Simulation summary

the reactant complex (RC) for NbCl5 + HN(CH3)2 → Nb(N(CH3)2)Cl4 + HCl (protolysis, gas phase) (singlet) was studied in ωB97X-D3(BJ), where its H–Cl distance (bond formed in the reaction) equals 2.71 Å and its Mayer bond order for the hydrogen–chlorine bond established in the course of the reaction equals 0.00.
Al/Ir-terminated IrAl(110) with adsorbed CH3CH2CH2 was studied in RPBE//rev-vdW-DF2 (remark: the same calculation in rev-vdW-DF2 missed its lab check), where its energy of formation from CH4(g) and H2(g) equals 2.58 eV.
Within r²SCAN, an O atom (neighbours Ga at 1.82 Å (which has 3 O), Ga at 1.85 Å (4 O), Zn at 2.10 Å (4 O); 1.46 Å from the defect) at an O vacancy (charge +1; the missing O was bonded to 3 Ga; nearest metals Ga at 1.8 Å, Ga at 2.0 Å, Ga at 2.1 Å, Zn at 3.3 Å and Zn at 3.6 Å) in amorphous Ga-Zn oxide (Ga:Zn = 1:1) (remark: not checked against measurements; a learned potential made the glass; this form is never the stable one in HSE06) is found to have a ¹⁷O isotropic hyperfine coupling constant of -56.1 MHz, a smallest-magnitude ¹⁷O A-tensor principal component of -38.1 MHz, an intermediate-magnitude ¹⁷O A-tensor principal component of -38.7 MHz and a ¹⁷O hyperfine principal value (largest in magnitude) of -91.4 MHz.
Within LAK ΔSCF on r2SCAN geometries, an O atom (neighbours Ga at 1.85 Å (which has 4 O), Zn at 1.99 Å (5 O), In at 2.19 Å (6 O)) in amorphous InGaZnO_x (In/Ga/Zn molar ratio 2/1/2) (defect-free, quenched sample 3) (remark: not checked against measurements; a learned potential made the glass) is found to have a XPS chemical shift ΔEb of the O 1s level relative to its mean in the defect-free film of -0.55 eV.
Within HSE06 on r2SCAN geometries, an In atom (bonded to 5 O; 3.27 Å from the defect) at an O vacancy holding two H (charge 0; as two H on metals; the missing O was bonded to 4 In; nearest metals In at 2.2 Å, In at 2.2 Å, In at 2.2 Å, In at 2.3 Å and In at 3.7 Å) in amorphous In-Ga-Zn oxide (In:Ga:Zn = 4:1:1) (remark: such values missed their lab check, which had only other elements; a learned potential made the glass; includes a lasting rearrangement of the glass) is found to have a C_Q(¹¹⁵In) of 234 MHz.
Within rev-vdW-DF2, NO* on Al/Co-terminated CoAl(110) (0.91 nm² cell) (remark: not checked against measurements) is found to have an average chemisorption or physisorption energy per adsorbate at 1.1 per nm², negative if bound of -2.72 eV, an average chemisorption or physisorption energy per adsorbate at 4.4 per nm², negative if bound of -2.76 eV, an average chemisorption or physisorption energy per adsorbate at 6.6 per nm², negative if bound of -2.47 eV, an average chemisorption or physisorption energy per adsorbate at 8.8 per nm², negative if bound of -2.32 eV, an average chemisorption or physisorption energy per adsorbate at 9.9 per nm², negative if bound of -2.23 eV and an average chemisorption or physisorption energy per adsorbate at 13.2 per nm², negative if bound of -2.03 eV.
Tricarbonyl(trimethylenemethane)ruthenium adsorbed on a full inhibitor layer of 2,2,6,6-tetramethyl-3,5-heptanedione (enol) (bound by Hthd → C11H19O2* + ½ H2; 1.9 per nm²) on bare ruthenium(0001) (1.57 nm² cell) was studied in rev-vdW-DF2//r2SCAN+rVV10 (remark: not checked against measurements; the adsorbed precursor has a lower state, perhaps behind a barrier), where its adsorption energy for molecular (undissociated) adsorption, negative if favorable equals -0.46 eV.
An In atom (bonded to 5 O; to 6 O without the defect; 2.47 Å from the defect) at an O vacancy (charge 0; the missing O was bonded to 3 In and 1 Zn; nearest metals Zn at 1.6 Å, In at 1.6 Å, In at 2.3 Å, In at 2.5 Å and Ga at 3.6 Å) in InGaZnO4 in the amorphous phase was studied in r²SCAN (remark: such values missed their lab check, which had only other elements; a learned potential made the glass), where its C_Q(¹¹⁵In) equals -180 MHz and its asymmetry parameter of the nuclear quadrupole interaction equals 0.25.
layered hexagonal AlN alloyed with B (8.33% of the cation sublattice), flat layers imposed (clamped to the wurtzite phase's (0001) plane at +2% biaxial strain, one quasi-random Al44B4N48 cell) was studied in r²SCAN (remark: not checked against measurements), where its lattice parameter a equals 3.126 Å and its lattice parameter c equals 4.448 Å.
CH3CC(ads) → CH2CC(ads) + H(ads) on the Co(0001) surface was studied in harmonic transition-state theory on optB88-vdW//rev-vdW-DF2 (remark: the same calculation in rev-vdW-DF2 missed its lab check on barriers), where its log10(kf/s⁻¹) at 200 °C equals 5.5, its log10(kf/s⁻¹) at 300 °C equals 6.8, its log10(kf/s⁻¹) at 400 °C equals 7.7 and its log10 of the site-normalized backward rate constant in s⁻¹ at unit coverages, 300 °C equals 8.7.
Within ωB97M-V//ωB97X-D3(BJ), the gas-phase dissociation (SiMe2O)3 → C5H15O3Si3 (SMILES C[Si]1O[Si](C)(C)O[Si](C)(C)O1) + CH3 (parent molecule: hexamethylcyclotrisiloxane) (remark: not checked against measurements) is found to have a 0 K bond dissociation energy of 4.18 eV.
Within PBEsol on rescaled r2SCAN geometries, a free-standing wire, 1.28 nm across and running along [110], of Al (Fm-3m) (23 atoms per repeat) is found to have a density of states at the Fermi level of 0.510 states/(eV atom).